When MgCd2HgTe4 (P-42m) (at 4 GPa) is calculated with LDA, the atomic volume is 30.7 Å^3/atom. When BaTiV2O8 (P-3m1) is calculated with HSE (remark: without LO-TO splitting), the highest-frequency Γ mode without LO–TO splitting is 1012 1/cm. When LiC2O2 (C2/m) is calculated with GGA-PBEsol, the lowest ω_opt(Γ) (< 0 if imaginary) is 86.52 1/cm. We ran vdW-DF2 on monoclinic AcAg2BSe2S2 (C2, No. 5) and found that its E_mix (ref. AcAg2BS4 and AcAg2BSe4, both I222) is 2.388 meV atom⁻¹. When monoclinic cadmium nitride (Cd3N2) (C2/m, No. 12) is calculated with optPBE-vdW (remark: doubtful: it includes the strain energy of another functional's geometry), the formation energy is 0.54 eV atom⁻¹. Measurements on Cd3N2 (anti-Tl2O3 type, Ia-3) find a formation enthalpy of 162 kJ/mol. When tetragonal ordered Ta0.75Nb0.25Cr2 (P-4m2, No. 115) is calculated with GGA-PBEsol, the lowest ω_opt(Γ) (< 0 if imaginary) is 110.1 1/cm. When cubic AgCo4Sn (F-43m, No. 216) is calculated with PBEsol+SOC, the DOS near E_F (about ±0.2 eV) is 1.427 states/eV per atom, the maximum site-projected spin moment is 1.484 μB and the highest atom-resolved orbital moment m_L in absolute value is 0.088 μB. When BiAsO4 (I41/a) is calculated with GGA-PBEsol, the Voigt–Reuss–Hill shear modulus is 46.63 GPa, the Hill-averaged Young's modulus is 125.9 GPa, the C11 is 212.9 GPa, the C12 is 136.2 GPa and the C13 is 98.07 GPa.